Formula & Space group & Method & Average distance between Mo and its 11 nearest neighbours [Å] \\
\hline
As2 Mo1 & C2/m & r2SCAN & 2.801 \\